Calculated properties

compound; symmetry; case; method; remark; result
CsNa2SbSe4; I-42m; +0.8% uniaxial strain along [100]; HSE06; -; volume per atom 34.4 Å³ per atom
monoclinic Sn5CdTe6; C2/m, #12; -; r2SCAN; -; E_f -0.28 eV/atom
monoclinic Sn3GeSi8; Cm, #8; -0.75% uniaxial strain along [001]; r2SCAN; -; "a 11.20 angstrom; cell parameter along the b axis 4.023 angstrom; c 13.41 angstrom; crystallographic density D_x 3.590 g/cm³; ⟨d_NN⟩ 2.418 angstrom; shortest Sn nearest-neighbour distance 2.507 angstrom"
monoclinic Pt2S2SeTe; Cm, #8; -; r2SCAN+rVV10; -; average of the 6 shortest interatomic distances from the Pt site 2.510 angstrom
trigonal BaPdBiO6; P312, #149; -; SevenNet-0 (machine-learned potential); -; minimum optical phonon frequency ω_min at the Γ point (imaginary modes negative) 87.62 1/cm
CoSbTe; Pmn21; on the lattice of IrSbTe; HSE06; -; D(E) averaged from about 0.2 eV below to about 0.2 eV above E_F 0.045 states/eV per atom
Ba6MgAu; I4/mmm; -; r2SCAN+rVV10; -; volume per atom 48.8 Å³ per atom
cubic PuGe3; Pm-3m, #221; -; PBEsol+SOC; not the ground state; magnetic moment per atom 1.00 μ_B/atom